Simulation summary

crystal & symmetry & system & theory & remark & result \\
\hline
TaFeSi & Pnma & - & r2SCAN meta-GGA & without LO-TO splitting & maximum zone-center phonon frequency (no LO-TO splitting) 423 1/cm \\
wurtzite-stannite Cu$_{2}$HgSiS$_{4}$ & - & free holes & HSE06+SOC & - & (S²σ/τ)_max at T = 300 K 9.9 ×10¹⁰ W/(m K² s); (S²σ/τ)_max at T = 600 K 30 ×10¹⁰ W/(m K² s); (S²σ/τ)_max at T = 900 K 49 ×10¹⁰ W/(m K² s) \\
HP3-SiS$_{2}$ & - & at 300 K & r2SCAN meta-GGA & - & a-axis lattice thermal conductivity 14 W/(m K); lattice thermal conductivity along the b axis 14 W/(m K); c-axis lattice thermal conductivity 17 W/(m K) \\
Ba2CaGa2P4 & C2/m & electrons & r2SCAN+SOC & The undoped crystal's own electrons and holes change the coefficient by 10 μV/K or more up to 10¹⁸ per cm³ at 600 K and up to 10¹⁹ at 900 K, and the second set's often at heavier doping and lower temperature too. Those values hang on the gap, and on giving electrons and holes the same relaxation time. r2SCAN usually makes a gap too narrow. HSE06 gives these bands a gap of 0.86 eV & 900 K Seebeck coefficient when doped to 1e+18 carriers per cubic centimeter -163 μV K⁻¹; 900 K Seebeck coefficient when doped to 1e+19 carriers per cubic centimeter -257 μV K⁻¹; 900 K Seebeck coefficient when doped to 1e+20 carriers per cubic centimeter -219 μV K⁻¹; 900 K Seebeck coefficient when doped to 1e+21 carriers per cubic centimeter -43 μV K⁻¹ \\
Ba2NiTe3O12 & R-3m & - & r2SCAN+U and HSE06 & has imaginary modes & high-frequency dielectric constant ε$_{∞}$ 3.61; refr. index 1.90; Δn 0.011; R (below E$_{g}$) 0.096; α$_{e}$ 28.8 Å³ per formula unit; max. polar LO freq. 807 1/cm \\
WSe2 & P63mc & holes & HSE06+SOC & - & 300 K Seebeck coefficient when doped to 1e+18 carriers per cubic centimeter 509 μV K⁻¹; 300 K Seebeck coefficient when doped to 1e+19 carriers per cubic centimeter 317 μV K⁻¹; 300 K Seebeck coefficient when doped to 1e+20 carriers per cubic centimeter 160 μV K⁻¹; 300 K Seebeck coefficient when doped to 1e+21 carriers per cubic centimeter 31 μV K⁻¹ \\
defect chalcopyrite CdAl2Se4 & I-4 & - & r2SCAN+rVV10 and r2SCAN & signs depend on the cell's orientation & piezoelectric coefficient e14 -0.21 C/m²; piezoelectric coefficient e15 -0.06 C/m²; piezoelectric coefficient e31 -0.04 C/m²; piezoelectric coefficient e36 -0.20 C/m² \\
TiRuIrGa & F$\bar{4}$3m & - & HSE06+SOC & - & number density of carriers of each sign without doping at 300 K 1.8e+15 per cm³; number density of carriers of each sign without doping at 600 K 8e+17 per cm³; number density of carriers of each sign without doping at 900 K 7.9e+18 per cm³ \\
K2SiP2 & Ibam & - & r2SCAN+rVV10 & - & root-mean-square displacement of phosphorus atoms along a at 298 K 0.131 Å; rms vibrational amplitude of P in the b direction at 298 K 0.123 Å; rms displacement of P along c at 298 K 0.104 Å \\
CaP$_{3}$ & P$\bar{1}$ & - & r2SCAN+SOC & The undoped crystal's own electrons and holes change the coefficient by 10 μV/K or more up to 10¹⁹ per cm³ at 300 K, up to 10²⁰ at 600 K and up to 10²⁰ at 900 K, and the second set's often at heavier doping and lower temperature too. Those values, of which some even have their sign reversed, hang on the gap, and on giving electrons and holes the same relaxation time. r2SCAN usually makes a gap too narrow. HSE06 gives these bands a gap of 0.33 eV & S (undoped, highest-σ direction, 300 K) 82 μV K⁻¹; S (undoped, highest-σ direction, 600 K) 109 μV K⁻¹; S (undoped, highest-σ direction, 900 K) 120 μV K⁻¹; thermopower S at 300 K (undoped, direction of second-highest electrical conductivity) -86 μV K⁻¹; thermopower S at 600 K (undoped, direction of second-highest electrical conductivity) -105 μV K⁻¹; thermopower S at 900 K (undoped, direction of second-highest electrical conductivity) -123 μV K⁻¹ \\
BaTeS2 & Imm2 & - & r2SCAN+SOC & The undoped crystal's own electrons and holes change the coefficient by 10 μV/K or more up to 10¹⁸ per cm³ at 900 K, and the second set's often at heavier doping and lower temperature too. Those values hang on the gap, and on giving electrons and holes the same relaxation time. r2SCAN usually makes a gap too narrow. HSE06 gives these bands a gap of 1.64 eV & S$_{undoped}$(600 K) 269 μV K⁻¹; S$_{undoped}$(900 K) 110 μV K⁻¹ \\
Ba$_{6}$Nb$_{2}$O$_{11}$ & P1 & - & r2SCAN meta-GGA & - & max. longitudinal piezo coefficient e 0.20 C/m²; maximum longitudinal piezoelectric coefficient d$_{33}$* 2.4 pC/N; max. piezo charge constant d (shear mode) 5.1 pC/N; absolute value of the hydrostatic piezoelectric charge coefficient 0.6 pC/N; longitudinal g$_{max}$ 11.9 mV m/N; (k_t²)_max 0.1 % \\
MgCdTe2 & I-42d & electrons & r2SCAN+SOC & - & 300 K Seebeck coefficient when doped to 1e+18 carriers per cubic centimeter -262 μV K⁻¹; 300 K Seebeck coefficient when doped to 1e+19 carriers per cubic centimeter -100 μV K⁻¹; 300 K Seebeck coefficient when doped to 1e+20 carriers per cubic centimeter -26 μV K⁻¹ \\
zircon-type YbVO$_{4}$ & - & at 600 K & r2SCAN meta-GGA & - & a-axis lattice thermal conductivity of a single 100 nm grain 2.1 W/(m K); intragrain lattice thermal conductivity along b for a grain size of 100 nm 2.1 W/(m K); κ$_{L}$ along c in a single 100 nm grain 2.8 W/(m K) \\
FeV$_{2}$O$_{6}$ & C2/m & at 600 K & r2SCAN+U & - & upper cut-off frequency enclosing 50% of the integrated spectral thermal conductivity κ(ω) 116 1/cm; upper cut-off frequency enclosing 90% of the integrated spectral thermal conductivity κ(ω) 671 1/cm \\
VWSe$_{2}$S$_{2}$ & P$\bar{6}$m2 & - & r2SCAN+rVV10 & - & rms displacement of S along c at 298 K 0.081 Å; rms displacement of S perpendicular to c at 298 K 0.073 Å \\
CaZn$_{11}$ & I4$_{1}$/amd & - & r2SCAN meta-GGA & - & ω$_{max}$ 237 1/cm; mean phonon frequency 140 1/cm; Debye temperature from the first moment of the phonon density of states 269 K; largest gap in the vibrational density of states (VDOS) 0 1/cm; zero-point energy 26.1 meV atom⁻¹; specific heat at constant volume at 298 K 0.378 J g⁻¹ K⁻¹ \\
Sr$_{5}$As$_{2}$OSe & Cmc2$_{1}$ & at 600 K & r2SCAN+rVV10 & - & upper cut-off frequency enclosing 50% of the integrated spectral thermal conductivity κ(ω) 41 1/cm; upper cut-off frequency enclosing 90% of the integrated spectral thermal conductivity κ(ω) 147 1/cm \\
VWMo$_{2}$ & Fm$\bar{3}$m & - & PBEsol+SOC & - & transition temperature T$_{c}$ calculated with μ* set to 0.10 0.00 K; transition temperature T$_{c}$ calculated with μ* set to 0.16 0.00 K \\
SrAg$_{2}$F$_{8}$ & I422 & - & r2SCAN meta-GGA & - & specific heat at constant volume at 298 K 0.513 J g⁻¹ K⁻¹ \\
2H-AgFeO$_{2}$ & P6$_{3}$/mmc & at 300 K & r2SCAN+U & - & lattice heat conductivity 21 W/(m K); lattice thermal conductivity without isotope scattering 21 W/(m K); lattice thermal conductivity including grain-boundary scattering (100 nm grains) 13 W/(m K); thermal diffusivity α (lattice only) 7.7 mm²/s; heat capacity at constant volume (C$_{v}$) 2.70 MJ/(m³ K); heat-capacity-weighted anharmonic linewidth-to-frequency ratio in percent 1.6 \\
CsNa$_{2}$Cl$_{3}$·2H$_{2}$O & C2/c & - & r2SCAN meta-GGA & - & frequency of the strongest IR mode 3456 1/cm; intensity of the strongest IR band 1663 km/mol; total IR intensity 5698 km/mol; max. polar LO freq. 3585 1/cm \\
Na$_{8}$UO$_{6}$ & R$\bar{3}$ & - & r2SCAN+rVV10 & - & mean phonon frequency 257 1/cm; Debye temperature from the first moment of the phonon density of states 492 K; largest gap in the vibrational density of states (VDOS) 47 1/cm; zero-point energy 47.7 meV atom⁻¹; specific heat at constant volume at 298 K 0.626 J g⁻¹ K⁻¹ \\
ZnPdTeO6 & P-31c & holes & r2SCAN+SOC & - & 900 K Seebeck coefficient when doped to 1e+18 carriers per cubic centimeter 851 μV K⁻¹; 900 K Seebeck coefficient when doped to 1e+19 carriers per cubic centimeter 653 μV K⁻¹; 900 K Seebeck coefficient when doped to 1e+20 carriers per cubic centimeter 454 μV K⁻¹; 900 K Seebeck coefficient when doped to 1e+21 carriers per cubic centimeter 254 μV K⁻¹ \\